Computed values

Cs2Cu6S2TeSe (space group Cm) | DFT-r2SCAN | cell volume per atom 29.6 A^3/atom
Nb2Ni (space group No. 129) | MACE-MPA-0 (machine-learned potential) | cell volume per atom 15.8 A^3/atom
MgCd2ZnS4 (space group R3m) | DFT-PBEsol | cell volume per atom 22.8 A^3/atom
MgAgInTe3 (space group P1) | DFT-HSE06 | cell volume per atom 34.1 A^3/atom
CoPd2Pt2Ni4 (space group No. 44) | DFT-PBEsol | cell volume per atom 12.6 A^3/atom
MgTl2SiTe4 (space group No. 121) | DFT-PBEsol | cell volume per atom 30.2 A^3/atom
CdBe2HgTe4 (space group No. 121) | PET-MAD-S 1.6 (machine-learned potential) | cell volume per atom 28.4 A^3/atom
Ag3PTe2S2 (space group No. 7) | PET-OMat-S (machine-learned potential) | cell volume per atom 27.4 A^3/atom
HfTiNbMn3 (space group No. 139) | BEEF-vdW (remark: doubtful) | cell volume per atom 14.5 A^3/atom
Ir4Rh6Ni3Pt (space group No. 1) | HISS | cell volume per atom 13.0 A^3/atom
Mg2Cd2SeTe3 (space group No. 38) | DFT-HSE06 | cell volume per atom 32.7 A^3/atom
CrB-type HfAl | DFT-r2SCAN | cell volume per atom 18.7 A^3/atom
CaPbTe2 (space group No. 123) | DFT-r2SCAN | cell volume per atom 33.9 A^3/atom
LaAuO (space group No. 129) | DFT-HSE06 | cell volume per atom 20.8 A^3/atom
AuAlClBr3 (space group No. 1) | rVV10 | cell volume per atom 30.8 A^3/atom
Ti3Ru4Al (space group Fmmm) | DFT-PBEsol | cell volume per atom 13.9 A^3/atom